Compound  System  Theory  Remark  Result
amorphous In-Ga-Zn-O (In:Ga:Zn = 2:2:1)  O atom (bonded to 1 In and 2 Ga at 1.83 to 2.26 Å), undefected host, quenched structure no. 2  HSE06 on r2SCAN geometries  such values missed their lab check; a learned potential made the glass  ¹⁷O NMR quadrupolar coupling parameter C_Q 6.09 MHz
amorphous In-Ga-Zn-O (In:Ga:Zn = 1:4:1)  O atom (bonded to 3 Ga; 3.14 Å from the defect) at an O vacancy (charge +2; the missing O was bonded to 1 In and 2 Ga; nearest metals Ga at 1.7 Å, Ga at 2.1 Å, In at 2.8 Å, Zn at 3.0 Å and Ga at 3.4 Å)  LAK on r2SCAN geometries  such values missed their lab check; a learned potential made the glass  ¹⁷O NMR quadrupolar coupling parameter C_Q 3.65 MHz
amorphous form of InGaZnO$_{4}$  O atom (bonded to 2 In, 1 Ga and 1 Zn; 2.71 Å from the defect) at an O vacancy (charge 0; the missing O was bonded to 2 In and 1 Ga; nearest metals In at 1.9 Å, In at 1.9 Å, Ga at 3.0 Å, In at 3.1 Å and Ga at 3.5 Å)  LAK on r2SCAN geometries  such values missed their lab check; a learned potential made the glass  ¹⁷O NMR quadrupolar coupling parameter C_Q 4.61 MHz
amorphous In-Ga-Zn-O (In:Ga:Zn = 10:1:1)  O atom (bonded to 4 In; 3.70 Å from the defect) at an O vacancy (charge +2; the missing O was bonded to 4 In; nearest metals In at 2.2 Å, In at 2.5 Å, In at 2.6 Å, In at 2.6 Å and In at 3.7 Å)  r2SCAN meta-GGA  such values missed their lab check; a learned potential made the glass  ¹⁷O NMR quadrupolar coupling parameter C_Q 1.70 MHz; quadrupolar asymmetry 0.26
amorphous Ga2O3  O atom (bonded to 3 Ga; 3.83 Å from the defect) at an O vacancy holding one H (charge +1; as H on metal; the missing O was bonded to 3 Ga; nearest metals Ga at 1.7 Å, Ga at 2.0 Å, Ga at 2.0 Å, Ga at 2.9 Å and Ga at 3.1 Å)  LAK on r2SCAN geometries  such values missed their lab check; a learned potential made the glass  ¹⁷O NMR quadrupolar coupling parameter C_Q 4.41 MHz
amorphous gallium-zinc oxide (2:1 Ga:Zn)  O atom (bonded to 1 Ga and 3 Zn; 3.73 Å from the defect) at interstitial H (charge +1; as a hydroxyl; nearest metals Ga at 2.4 Å, Zn at 2.5 Å, Zn at 2.5 Å, Ga at 2.7 Å and Ga at 2.8 Å)  LAK on r2SCAN geometries  such values missed their lab check; a learned potential made the glass  ¹⁷O NMR quadrupolar coupling parameter C_Q 2.33 MHz
amorphous In-Ga-Zn-O (In:Ga:Zn = 5:1:6)  O atom (bonded to 1 In and 2 Zn; 3.95 Å from the defect) at interstitial H (charge +1; as a hydroxyl; nearest metals Zn at 2.6 Å, In at 2.7 Å, In at 2.7 Å, In at 2.9 Å and Zn at 2.9 Å)  r2SCAN meta-GGA  such values missed their lab check; a learned potential made the glass  ¹⁷O NMR quadrupolar coupling parameter C_Q -2.46 MHz; quadrupolar asymmetry 0.61
amorphous indium-gallium oxide (1:1 In:Ga)  O atom (bonded to 1 In and 2 Ga; 2.92 Å from the defect) at interstitial H (charge +1; as a hydroxyl; nearest metals In at 2.7 Å, Ga at 2.7 Å, In at 2.7 Å, Ga at 2.8 Å and In at 2.9 Å)  HSE06 on r2SCAN geometries  such values missed their lab check; a learned potential made the glass; includes a lasting rearrangement of the glass  ¹⁷O NMR quadrupolar coupling parameter C_Q 5.64 MHz
amorphous In-Ga-Zn-O (In:Ga:Zn = 2:1:1)  O atom (bonded to 2 In and 2 Zn at 1.97 to 2.17 Å), undefected host, quenched structure no. 7  r2SCAN with semicore states  such values missed their lab check; a learned potential made the glass  ¹⁷O NMR quadrupolar coupling parameter C_Q -1.97 MHz
amorphous In-Ga oxide (In:Ga = 1:5)  O atom (neighbours Ga at 1.93 Å (which has 6 O), Ga at 1.99 Å (5 O), Ga at 2.16 Å (5 O), Ga at 2.20 Å (3 O); 2.96 Å from the defect) at an O vacancy holding one H (charge -1; as H on metal; the missing O was bonded to 1 In and 3 Ga; nearest metals Ga at 1.5 Å, Ga at 2.1 Å, Ga at 2.1 Å, In at 2.3 Å and In at 3.5 Å)  r2SCAN meta-GGA  such values missed their lab check; a learned potential made the glass; metals trap two of the electrons, and in HSE06 such forms are almost never as stable as charge +1  ¹⁷O NMR quadrupolar coupling parameter C_Q -3.31 MHz; quadrupolar asymmetry 0.22
amorphous In-Ga-Zn-O (In:Ga:Zn = 3:1:2)  O atom (neighbours Zn at 1.93 Å (which has 4 O), Zn at 2.11 Å (4 O), In at 2.18 Å (5 O), In at 2.33 Å (5 O); 2.49 Å from the defect) at an O vacancy (charge +2; the missing O was bonded to 1 In and 3 Zn; nearest metals Zn at 2.2 Å, In at 2.3 Å, Zn at 2.5 Å, Zn at 2.5 Å and Zn at 3.4 Å)  r2SCAN meta-GGA  such values missed their lab check; a learned potential made the glass  ¹⁷O NMR quadrupolar coupling parameter C_Q 2.43 MHz; quadrupolar asymmetry 0.71
amorphous form of In$_{2}$O$_{3}$  O atom (bonded to 4 In; 3.23 Å from the defect) at interstitial H (charge -1; as a hydroxyl; nearest metals In at 2.6 Å, In at 2.7 Å, In at 2.8 Å, In at 2.9 Å and In at 3.0 Å)  LAK on r2SCAN geometries  such values missed their lab check; a learned potential made the glass; metals trap two of the electrons, and in HSE06 such forms are almost never as stable as charge +1; includes a lasting rearrangement of the glass  ¹⁷O NMR quadrupolar coupling parameter C_Q 3.24 MHz
amorphous In-Ga-Zn-O (In:Ga:Zn = 1:2:1)  O atom (bonded to 1 In, 2 Ga and 1 Zn at 1.84 to 2.25 Å), undefected host, quenched structure no. 3  HSE06 on r2SCAN geometries  such values missed their lab check; a learned potential made the glass  ¹⁷O NMR quadrupolar coupling parameter C_Q 2.57 MHz
amorphous In-Ga-Zn-O (In:Ga:Zn = 4:1:1)  O atom (bonded to 2 In, 1 Ga and 1 Zn; 2.78 Å from the defect) at an O vacancy holding two H (charge 0; as two H on metals; the missing O was bonded to 3 In and 1 Ga; nearest metals In at 2.2 Å, In at 2.2 Å, In at 2.2 Å, Ga at 2.3 Å and In at 3.1 Å)  LAK on r2SCAN geometries  such values missed their lab check; a learned potential made the glass  ¹⁷O NMR quadrupolar coupling parameter C_Q -2.85 MHz
amorphous In-Ga-Zn-O (In:Ga:Zn = 2:1:3)  O atom (bonded to 1 In and 3 Zn; 2.92 Å from the defect) at an O vacancy holding one H (charge +1; as H on metal; the missing O was bonded to 1 In, 1 Ga and 2 Zn; nearest metals Ga at 1.8 Å, Zn at 2.0 Å, Zn at 2.4 Å, In at 2.6 Å and Zn at 3.5 Å)  r2SCAN meta-GGA  such values missed their lab check; a learned potential made the glass  ¹⁷O NMR quadrupolar coupling parameter C_Q -1.86 MHz; quadrupolar asymmetry 0.49
amorphous In-Ga oxide (In:Ga = 3:1)  O atom (bonded to 4 In; 3.85 Å from the defect) at interstitial H (charge -1; as a hydroxyl; nearest metals In at 2.6 Å, In at 2.6 Å, In at 3.2 Å, Ga at 3.2 Å and In at 3.3 Å)  r2SCAN meta-GGA  such values missed their lab check; a learned potential made the glass; it may ionize in a larger cell; metals trap two of the electrons, and in HSE06 such forms are almost never as stable as charge +1  ¹⁷O NMR quadrupolar coupling parameter C_Q 2.30 MHz; quadrupolar asymmetry 0.86
amorphous gallium-zinc oxide (1:2 Ga:Zn)  O atom (bonded to 1 Ga and 3 Zn at 1.88 to 2.05 Å), undefected host, quenched structure no. 2  r2SCAN with semicore states  such values missed their lab check; a learned potential made the glass; the sign means little, as η is near 1  ¹⁷O NMR quadrupolar coupling parameter C_Q 2.26 MHz
amorphous In-Ga-Zn oxide (In:Ga:Zn = 4:2:3)  O atom (bonded to 2 In and 1 Ga; 2.39 Å from the defect) at interstitial H (charge -1; as H on metal; nearest metals Ga at 1.8 Å, In at 1.8 Å, Zn at 2.5 Å, In at 2.8 Å and Ga at 2.8 Å)  HSE06 on r2SCAN geometries  such values missed their lab check; a learned potential made the glass; usually not the lowest form at this charge; the sign means little, as η is near 1  ¹⁷O NMR quadrupolar coupling parameter C_Q 5.42 MHz
amorphous In-Ga-Zn-O (In:Ga:Zn = 1:1:2)  O atom (bonded to 1 In and 3 Zn; 3.86 Å from the defect) at interstitial H (charge +1; as a hydroxyl; nearest metals Ga at 2.4 Å, Zn at 2.5 Å, Zn at 2.6 Å, Zn at 2.8 Å and Ga at 2.9 Å)  LAK on r2SCAN geometries  such values missed their lab check; a learned potential made the glass  ¹⁷O NMR quadrupolar coupling parameter C_Q -0.66 MHz
amorphous indium-zinc oxide (1:1 In:Zn)  O atom (bonded to 1 In and 3 Zn; 3.94 Å from the defect) at an O vacancy holding two H (charge 0; as two H on metals; the missing O was bonded to 4 In; nearest metals In at 2.1 Å, In at 2.2 Å, In at 2.2 Å, In at 2.3 Å and Zn at 3.5 Å)  r2SCAN meta-GGA  such values missed their lab check; a learned potential made the glass  ¹⁷O NMR quadrupolar coupling parameter C_Q 1.07 MHz; quadrupolar asymmetry 0.12
amorphous In-Ga-Zn-O (In:Ga:Zn = 2:1:2)  O atom (bonded to 3 In and 1 Zn; 3.78 Å from the defect) at interstitial H (charge -1; as a hydroxyl; nearest metals Ga at 2.3 Å, In at 2.4 Å, In at 2.6 Å, Zn at 2.7 Å and In at 2.9 Å)  LAK on r2SCAN geometries  such values missed their lab check; a learned potential made the glass; metals trap two of the electrons, and in HSE06 such forms are almost never as stable as charge +1  ¹⁷O NMR quadrupolar coupling parameter C_Q 2.35 MHz
amorphous In-Ga-Zn oxide (In:Ga:Zn = 1:3:6)  O atom (bonded to 1 In, 1 Ga and 2 Zn at 1.90 to 2.19 Å), defect-free, quenched sample 1  r2SCAN meta-GGA  such values missed their lab check; a learned potential made the glass  ¹⁷O NMR quadrupolar coupling parameter C_Q 1.59 MHz; quadrupolar asymmetry 0.83
amorphous In-Ga-Zn-O (In:Ga:Zn = 1:3:2)  O atom (bonded to 1 In, 1 Ga and 1 Zn; 3.42 Å from the defect) at an O vacancy holding one H (charge -1; as H on metal; the missing O was bonded to 3 Ga; nearest metals Ga at 1.4 Å, In at 2.1 Å, Zn at 2.4 Å, Ga at 3.3 Å and Ga at 3.4 Å)  LAK on r2SCAN geometries  such values missed their lab check; a learned potential made the glass; metals trap two of the electrons, and in HSE06 such forms are almost never as stable as charge +1  ¹⁷O NMR quadrupolar coupling parameter C_Q 3.94 MHz
amorphous indium-zinc oxide (1:3 In:Zn)  O atom (bonded to 1 In and 2 Zn; 2.54 Å from the defect) at interstitial H (charge -1; as H on metal; nearest metals Zn at 1.8 Å, Zn at 1.9 Å, In at 2.1 Å, Zn at 2.9 Å and Zn at 3.0 Å)  r2SCAN meta-GGA  such values missed their lab check; a learned potential made the glass; usually not the lowest form at this charge  ¹⁷O NMR quadrupolar coupling parameter C_Q 5.21 MHz; quadrupolar asymmetry 0.23